With PET-OMat-S (machine-learned potential), we obtain for Nb$_5$Ru in P4/mmm, No. 123 (ε_[100] = +1.6%, uniaxial) a lowest optical phonon at the zone centre (negative if imaginary) of 71.72 cm⁻¹.
Calculations on MgCdHg$_2$Se$_4$ in I$\bar{4}$2m, No. 121 (ε_[100] = +0.8%, uniaxial) with DFT (PBEsol) yield a lowest optical phonon at the zone centre (negative if imaginary) of 23.37 cm⁻¹.
With hybrid DFT (HSE06), we obtain for orthorhombic CsPbBr3 in Pnma a lowest optical phonon at the zone centre (negative if imaginary) of 17.04 cm⁻¹.
With DFT (PBEsol), we obtain for Ca$_3$BBiO$_3$ in P6$_3$/mmc, No. 194 (remark: doubtful: two programs disagree under PBEsol) a lowest optical phonon at the zone centre (negative if imaginary) of 47.08 cm⁻¹.
With DFT (PBEsol), we obtain for Ru2WNbTa2 in Cmmm, no. 65 (-3% axial strain in the [001] direction) a lowest optical phonon at the zone centre (negative if imaginary) of 101.2 cm⁻¹.
With hybrid DFT (HSE06), we obtain for BaAg$_2$Si$_2$ in I4/mmm, No. 139 (ε$_{biax}$ = +2% in the (110) plane, all other strains zero) a lowest optical phonon at the zone centre (negative if imaginary) of 64.08 cm⁻¹.
With DFT (r2SCAN), we obtain for Sr2ThLi2S5 in C2/m a lowest optical phonon at the zone centre (negative if imaginary) of 67.75 cm⁻¹.
Calculations on Rh$_3$NiGa$_2$ in P$\bar{3}$m1, No. 164 (shear strain of +1.5% between the [0001] and [11$\bar{2}$0] directions) with DFT (r2SCAN) yield a lowest optical phonon at the zone centre (negative if imaginary) of 133.1 cm⁻¹.